crystal, space group, system, functional, remark, result
gaseous SiFCl2, -, name: dichlorofluorosilyl radical, ωB97X-D3(BJ), -, Si-F distance 1.594 Å; Si-Cl distance (center to ligand) 2.037 Å; Cl-Si-Cl angle 110 degrees; Cl-Si-F angle 108 degrees
splitting of chemisorbed RuF4 into adsorbed RuF3 and a fluorine adatom on Al-terminated RuAl(100), -, -, rev-vdW-DF2, further bonds break past the saddle, Ru-F distance in the transition state (breaking bond) 2.86 Å; magnitude of the transition state's imaginary frequency (rigid slab) 111 cm-1; net Bader charge on the adsorbate in the transition state -3.43 e; zero-point correction to the forward barrier -0.04 eV
splitting of chemisorbed CH3N into adsorbed CH3 and a nitrogen adatom on Si-terminated NiSi2(111), -, -, RPBE//rev-vdW-DF2, -, activation barrier from the adsorbed reactant 1.98 eV
the reaction CH2CHCH2* + O* → CH2CHCH* + OH* on Mo(110), -, -, optB88-vdW//rev-vdW-DF2, not checked against measurements, reaction energy (each species adsorbed separately) 0.75 eV
H interstitial in amorphous Ga-Zn-O (Ga:Zn = 2:1), -, "model 2 (168 atoms/cell), Fermi level at EC, reservoir ½H2", HSE06, "a learned potential made the glass; the activation energy is too high, to judge by measurements", lowest formation energy plus long-range migration barrier (charge +1) 0.67 eV
metallic rhodium, "Fm-3m, #225", "under uniaxial tension along [100], all other stress components relaxed", r²SCAN, "run without spin, though a magnetic state lies lower at the highest stress; past the first instability in r2SCAN", strain energy (at 12.5% tensile strain) 178.6 meV/atom; strain energy (at 15% tensile strain) 242.0 meV/atom; strain energy (at 17.5% tensile strain) 307.6 meV/atom; strain energy (at 20% tensile strain) 374.4 meV/atom; strain energy (at 22.5% tensile strain) 442.1 meV/atom; strain energy (at 25% tensile strain) 510.4 meV/atom
"amorphous SiO2 bearing 4.1 Si-CH3 per nm², with adsorbed SiH2I2", -, "molecular adsorbate, areal density 0.69 nm⁻²", HSE06-D3//r2SCAN+rVV10, "not checked against measurements; one small patch, and a learned potential made the glass", adsorption energy (negative if bound) -0.75 eV
tantalum(IV) carbide, "Fm-3m, #225", "O hopping between interstitial positions, H2O and H2 partial pressures of 1 bar each, dilute-solution approximation, compound formation neglected", r2SCAN + harmonic transition-state theory, not checked against measurements, log10 of the permeability in atoms/(m s) (100 °C) -50.7; log10 of the permeability in atoms/(m s) (400 °C) -19.0; log10 of the permeability in atoms/(m s) (800 °C) -4.2
beta-trisilicon tetranitride, -, "complex formed by a Mg-on-Si substitution and the N vacancy, nitrogen site having 3 silicon neighbours, mean distance 1.73 Å, excess of spin-up over spin-down worth 1 μB at charge 0 and 0 μB at charge -1", r²SCAN, one charge is never the lowest (negative U); from an extrapolated curve; such values missed their lab check, "relaxation energy (charge 0, from the geometry of charge -1) 1.16 eV; Huang Rhys factor (charge 0, from the geometry of charge -1) 31"
P42/nmc tetragonal ZrO2 containing 6.25% cerium on the metal sites, -, "εxx = εyy = -3% referred to the polar phase's (111) plane, this phase's own lowest-energy orientation, one SQS realization, Zr30Ce2O64", r²SCAN, "not checked against measurements; the tetragonal cell is distorted, and is tetragonal only on average", mean optical permittivity 4.99
"freestanding ZrO2 membrane with (111) faces and 5 cation layers, derived from the polar oIII polymorph (Pca2_1)", -, "peroxide-type oxygen adsorption on both sides, 4 O per side per 46 Å² cell, polar c-axis", r2SCAN+rVV10, not checked against measurements; the k-mesh can miss a band edge, ionisation energy (polarization's positive face) 6.44 eV; ionisation energy (polarization's negative face) 7.66 eV; electron affinity (polarization's positive face) 4.16 eV; electron affinity (polarization's negative face) 5.38 eV; calculated band gap (counting any surface states) 2.27 eV
gas-phase reaction InMe2Cl + HF → InMeFCl + CH4, -, -, PBE0-D3(BJ), not checked against measurements; the barrier from the reactants' complex may be much higher, "activation enthalpy at 298 K (one step, from separated reactants) 22.8 kJ/mol; activation entropy at 298 K and 1 bar (one step, from separated reactants) -131 J/(mol K)"
gaseous Si(nPr)(OMe)⁺, -, "doublet, cation of: methoxo(propyl)silicon", ωB97X-D3(BJ), -, Hirshfeld charge on the Si atom 0.64 e; Hirshfeld charge on the propyl ligand 0.29 e; Hirshfeld charge on the methoxo ligand 0.07 e; Hirshfeld spin population on the Si atom 0.64; Hirshfeld spin population on the propyl ligand 0.26; Hirshfeld spin population on the methoxo ligand 0.11
"hydroxylated α-Al2O3(0001), with 15.3 bridging OH per nm²", -, "Al atom (in AlCl2; bonded to 2 Cl, and to 3 O of the surface) of the adsorbed product of the step O-H* + AlCl3 → O-AlCl2* + HCl, coverage 0.73 per nm²", r2SCAN ΔSCF on r2SCAN+rVV10 geometries, not checked against measurements; the product may have lower forms, core-level Al 2p3/2 binding-energy shift (relative to Al bonded to 3 Cl in gaseous AlCl3) -3.96 eV; initial-state part of the Al 2p3/2 shift (relative to Al bonded to 3 Cl in gaseous AlCl3) -2.99 eV; final-state (screening) part of the Al 2p3/2 shift (relative to Al bonded to 3 Cl in gaseous AlCl3) -0.97 eV
clean Si(100)-p(2×2) with buckled dimers, -, "S atom (bonded to 4 F, and to 2 Si of the surface) of intact adsorbed SF4, adsorbate coverage of 0.85 per nm²", r2SCAN+rVV10, "at best metastable, as a reacted form is lower", shortest bond length S-F 1.62 Å; longest bond length S-F 1.68 Å; shortest bond length S-Si (to the surface) 2.32 Å; longest bond length S-Si (to the surface) 2.36 Å; height above the adsorbate-free surface's top heavy atom 1.6 Å
Hf0.5Zr0.5O2 (polar orthorhombic Pca2₁) doped with Ga on 18.8% of the cation sublattice and charge-balanced by vacancies on 4.69% of O sites, -, "zero external stress, single Hf13Zr13Ga6O61 SQS cell, lowest-lying free (unconstrained) switching path found, 32-f.u. cell", HSE06 on r2SCAN+rVV10 geometries, not checked against measurements, switching barrier 87.0 meV per formula unit
dissociative electron attachment to gas-phase SnH2Cl2 yielding SnH2Cl⁻ + Cl, -, -, PBE0-D3(BJ)//ωB97X-D3(BJ), not checked against measurements, thermochemical threshold energy at 0 K 1.36 eV
gas-phase oxidative-addition pathway from CuCl + CH3CH2I to Cu(C2H5)ClI, -, -, ωB97X-D3(BJ), -, "activation entropy at 298 K and 1 bar (from separated reactants, triplet path) -120.8 J/(mol K); zero-point contribution to the activation enthalpy (from separated reactants, triplet path) -3.0 kJ/mol"
SiCl3 + HCl abstraction channel of the gas-phase Cl + SiHCl3 reaction, -, -, PBE0-D3(BJ)//ωB97X-D3(BJ), the same calculation in ωB97M-V missed its lab check on activation energies, "activation enthalpy at 298 K (from separated reactants, doublet path) -5.1 kJ/mol"
an adlayer of AlF on Ir(211), -, 1.09 nm² cell, RPBE//rev-vdW-DF2, not checked against measurements; lies above a mixture of thinner and denser layers in rev-vdW-DF2, mean adsorption energy per adsorbate (negative if bound) (3.7 per nm²) -3.53 eV; mean adsorption energy per adsorbate (negative if bound) (7.3 per nm²) -3.48 eV; mean adsorption energy per adsorbate (negative if bound) (9.1 per nm²) -3.36 eV
substitutional Mg on Al sites at the θ-CuAl2 (101)[010] symmetric tilt boundary, -, with 1.08 solute atoms per square nanometre, r²SCAN, a lower structure of the clean boundary exists, "shortest Mg-Cu distance 2.66 Å; shortest Mg-Al distance 2.98 Å; expansion normal to the boundary, relative to the clean one 0.02 Å"
the gas-phase reaction AlH2I → AlH2 + I, -, -, CCSD(T)//PBE0-D3(BJ), not checked against measurements, reaction enthalpy at 298 K 351.8 kJ/mol
first intermediate in the aqueous cleavage of the Si-Si bond of Si(SiH3)2(OH)-SiH3 (a cluster model of silicon) by OH⁻, -, "1 further explicit water, etchant at 1 mol/L, associative path; at this point: adduct", B3LYP-D4/C-PCM, -, Si-Si distance (bond to the leaving group) 2.360 Å
w-aluminium nitride, -, "K-on-Al substitution, ground-state configuration in each charge state", HSE06, the spin is unsure; not checked against measurements, lowest principal value of the elastic dipole (positive if it expands the crystal) (charge 0) 18.2 eV; middle principal value of the elastic dipole (positive if it expands the crystal) (charge 0) 21.8 eV; highest principal value of the elastic dipole (positive if it expands the crystal) (charge 0) 22.3 eV
pseudomorphic Ir on Au(110), -, -, RPBE, "the same calculation in r2SCAN+rVV10 missed its lab check on wetting; two layers have merged into one denser, buckled layer", energy per atom to add monolayer 3 from the unstrained bulk metal 0.43 eV
reaction 1/2 [CoCl2]2(g) + 2 AlI3(g) → Co(s) + 2 AlClI2(g) + I2(g), -, -, RPBE//rev-vdW-DF2, "this method missed its lab check, putting depositions too far uphill", electronic reaction energy -0.45 eV; reaction free energy with each gas at 1 bar (200 °C) -0.66 eV; reaction free energy with each gas at 1 bar (300 °C) -0.70 eV; reaction free energy with each gas at 1 bar (400 °C) -0.74 eV
gaseous RuCp(SiH3)(CO)2⁻, -, "doublet, anion of: dicarbonyl(cyclopentadienyl)(silyl)ruthenium", ωB97X-D3(BJ), -, shortest Ru-C distance (center to ligand) 1.818 Å; longest Ru-C distance (center to ligand) 2.665 Å; Ru-Si distance 2.311 Å; C-Ru-C angle 97 degrees; smallest C-Ru-Cp angle 124 degrees; largest C-Ru-Cp angle 131 degrees
gaseous Hf(NHMe)(OMe)3, -, name: trimethoxo(methylamido)hafnium, ωB97M-V//ωB97X-D3(BJ), not checked against measurements, vertical ionization energy 8.22 eV; adiabatic ionization energy 7.64 eV
gas-phase dissociation TiCl4(OMe2) → TiCl4 + Me2O, -, -, r2SCAN-D4//ωB97X-D3(BJ), not checked against measurements, bond dissociation energy at 0 K 0.38 eV
F at the coincidence interface of Mo(110) with N-terminated wurtzite AlN(000-1), -, "one solute atom per 0.84 nm², matched at 6:5 surface cells, rotated by 19.5°, AlN strained by 1.4% and -0.6%", r²SCAN, "not checked against measurements; an idealized interface, with no sites tried inside the AlN; a lower, rearranged form isn't counted; a lower, rearranged form on a fracture surface isn't counted; includes a transfer of charge that parted faces wouldn't have", free-surface segregation energy from a substitutional site in bulk Mo (negative if bound) (solute on the AlN fracture surface) -3.63 eV
cuprite (dicopper oxide), -, "complex formed by a Cl-on-O substitution and the O vacancy, net charge -1 e", r²SCAN, "such values missed their lab check, which had only other elements", "initial-state Cu 2p binding-energy shift from the perfect crystal (one atom 1.1 Å from the defect's centre) -0.55 eV; initial-state Cu 2p binding-energy shift from the perfect crystal (one atom 2.9 Å from the defect's centre) -0.60 eV; initial-state Cu 2p binding-energy shift from the perfect crystal (mean over 2 atoms 3.0 Å from the defect's centre, the lower in value of 2 sorts there) -0.61 eV; initial-state Cu 2p binding-energy shift from the perfect crystal (mean over 2 atoms 3.0 Å from the defect's centre, the higher in value of 2 sorts there) -0.20 eV; initial-state Cu 2p binding-energy shift from the perfect crystal (mean over 2 atoms 3.2 Å from the defect's centre, the lower in value of 2 sorts there) -0.95 eV; initial-state Cu 2p binding-energy shift from the perfect crystal (mean over 2 atoms 3.2 Å from the defect's centre, the higher in value of 2 sorts there) -0.32 eV"
AlBr2Cl adspecies on the Al termination of Al3Ta(110), -, -, rev-vdW-DF2, -, shortest bond from adsorbate Al to surface Ta 2.70 Å; shortest bond from adsorbate Al to surface Al 2.87 Å; shortest bond from adsorbate Br to surface Al 2.68 Å; shortest bond from adsorbate Cl to surface Al 2.41 Å; longest Al-Br bond length within the adsorbate 2.46 Å; Al-Cl bond length within the adsorbate 2.33 Å